Computed values

crystal & space group & case & theory & result & experimental value \\
\hline
Fe5Ir & P4/mmm, #123 & (101) surface plane, film thickness 8.0 Å & r2SCAN & net magnetic moment μ 2.6 Bohr magnetons per atom & - \\
CdSiP2 & I-42d & - & SevenNet-0 (machine-learned potential) & stiffness matrix element C44 31.69 GPa; polycrystalline Poisson's ratio ν (Hill average) 0.344; polycrystalline longitudinal sound velocity 5.094 km s⁻¹; polycrystalline shear wave velocity 2.484 km s⁻¹; ΘD (elastic) 298.0 K & Debye temperature 282 K (chalcopyrite) \\
VPt4Pd2 & C2/m, #12 & (110) surface plane, film thickness 3.5 Å & optPBE-vdW & electron work function 5.2 eV & - \\
Li4BaBi2 & R-3m, #166 & (11-20) surface plane, film thickness 12.1 Å & r2SCAN & theoretical lowest direct band-gap energy E_dir 1.021 eV & - \\